DFT results

- junction between InAs and Ga<sub>0.4375</sub>Al<sub>0.5625</sub>Sb, pseudomorphic on In<sub>0.6875</sub>Ga<sub>0.3125</sub>As(001): HSE06 + spin-orbit coupling electron barrier from the first layer into the second 1.17 eV, hole barrier from the first layer into the second -0.454 eV, theoretical first layer's gap 0.318 eV, theoretical second layer's gap 1.03 eV
- junction between Ge<sub>0.3125</sub>Si<sub>0.6875</sub> and Ge<sub>0.28125</sub>Si<sub>0.71875</sub>, pseudomorphic on Si(001): HSE06 + spin-orbit coupling electron barrier from the first layer into the second -0.0127 eV, hole barrier from the first layer into the second 0.0318 eV, theoretical first layer's gap 0.896 eV, theoretical second layer's gap 0.915 eV
- ZnS0.1875Te0.8125/InP on InP(110): HSE06 + spin-orbit coupling (remark: this method failed a lab check: barrier for electrons) electron barrier from the first layer into the second -0.793 eV
- junction between Ga<sub>0.25</sub>In<sub>0.75</sub>As and In<sub>0.625</sub>Al<sub>0.3125</sub>Ga<sub>0.0625</sub>As, pseudomorphic on InP(001): HSE06 + spin-orbit coupling electron barrier from the first layer into the second 0.387 eV, hole barrier from the first layer into the second 0.195 eV, theoretical first layer's gap 0.448 eV, theoretical second layer's gap 1.03 eV
- InAs/In0.25Al0.0625Ga0.6875Sb on AlSb(001): HSE06 + spin-orbit coupling electron barrier from the first layer into the second 0.813 eV, hole barrier from the first layer into the second -0.535 eV, theoretical first layer's gap 0.175 eV, theoretical second layer's gap 0.453 eV
- junction between Cd<sub>0.3125</sub>Zn<sub>0.6875</sub>Se and MgSe, pseudomorphic on CdS<sub>0.8125</sub>Se<sub>0.1875</sub>(001): HSE06 + spin-orbit coupling electron barrier from the first layer into the second 0.781 eV, hole barrier from the first layer into the second 0.946 eV, theoretical first layer's gap 1.80 eV, theoretical second layer's gap 3.52 eV
- junction between In<sub>0.5</sub>Ga<sub>0.5</sub>As<sub>0.9375</sub>P<sub>0.0625</sub> and InP<sub>0.25</sub>As<sub>0.75</sub>, pseudomorphic on InP(001): HSE06 + spin-orbit coupling electron barrier from the first layer into the second -0.0943 eV, hole barrier from the first layer into the second -0.0332 eV, theoretical first layer's gap 0.698 eV, theoretical second layer's gap 0.570 eV
- junction between Al<sub>0.0625</sub>Ga<sub>0.9375</sub>As<sub>0.5625</sub>Sb<sub>0.4375</sub> and AlAs, pseudomorphic on In<sub>0.375</sub>Al<sub>0.625</sub>As(001): HSE06 + spin-orbit coupling electron barrier from the first layer into the second 0.0443 eV, hole barrier from the first layer into the second 0.849 eV, theoretical first layer's gap 0.845 eV, theoretical second layer's gap 1.74 eV
- junction between Sn<sub>0.0625</sub>Ge<sub>0.9375</sub> and Ge<sub>0.3125</sub>Si<sub>0.6875</sub>, pseudomorphic on Si<sub>0.5</sub>Ge<sub>0.5</sub>(001): HSE06 + spin-orbit coupling electron barrier from the first layer into the second -0.352 eV, hole barrier from the first layer into the second 0.766 eV, theoretical first layer's gap 0.479 eV, theoretical second layer's gap 0.893 eV
- junction between Ga<sub>0.5</sub>In<sub>0.5</sub>As and Al<sub>0.75</sub>In<sub>0.25</sub>As, pseudomorphic on InP(001): HSE06 + spin-orbit coupling electron barrier from the first layer into the second 0.780 eV, hole barrier from the first layer into the second 0.322 eV, theoretical first layer's gap 0.652 eV, theoretical second layer's gap 1.75 eV
- junction between β-Al<sub>0.5</sub>In<sub>0.25</sub>Ga<sub>1.25</sub>O<sub>3</sub> and β-Ga<sub>0.5</sub>Al<sub>1.5</sub>O<sub>3</sub>, pseudomorphic on β-Al<sub>1.5</sub>In<sub>0.25</sub>Ga<sub>0.25</sub>O<sub>3</sub>(010): a dielectric-dependent hybrid + spin-orbit coupling electron barrier from the first layer into the second 1.35 eV, theoretical first layer's gap 5.23 eV, theoretical second layer's gap 6.88 eV
- junction between InP<sub>0.8125</sub>As<sub>0.1875</sub> and Al<sub>0.125</sub>In<sub>0.875</sub>P, pseudomorphic on InP(001): HSE06 + spin-orbit coupling electron barrier from the first layer into the second 0.264 eV, hole barrier from the first layer into the second 0.143 eV, theoretical first layer's gap 1.17 eV, theoretical second layer's gap 1.57 eV
- Al0.625Ga0.375N/AlN on GaN(0001): HSE06 + spin-orbit coupling electron barrier from the first layer into the second 0.618 eV, theoretical first layer's gap 4.31 eV, theoretical second layer's gap 5.08 eV
- junction between Ge<sub>0.875</sub>Si<sub>0.125</sub> and Ge<sub>0.25</sub>Si<sub>0.75</sub>, pseudomorphic on Si<sub>0.25</sub>Ge<sub>0.75</sub>(001): HSE06 + spin-orbit coupling electron barrier from the first layer into the second -0.556 eV, hole barrier from the first layer into the second 0.404 eV, theoretical first layer's gap 0.856 eV, theoretical second layer's gap 0.704 eV
- junction between InP<sub>0.6875</sub>As<sub>0.3125</sub> and Si<sub>0.125</sub>Ge<sub>0.75</sub>Sn<sub>0.125</sub>, pseudomorphic on In<sub>0.8125</sub>Ga<sub>0.1875</sub>P(110): HSE06 + spin-orbit coupling (remark: this method failed a lab check: barrier for electrons) electron barrier from the first layer into the second 0.0542 eV
- junction between Cd<sub>0.375</sub>Hg<sub>0.625</sub>Te and Mg<sub>0.4375</sub>Hg<sub>0.5625</sub>Te, pseudomorphic on CdTe(001): HSE06 + spin-orbit coupling electron barrier from the first layer into the second 0.469 eV, hole barrier from the first layer into the second 0.290 eV, theoretical first layer's gap 0.210 eV, theoretical second layer's gap 0.968 eV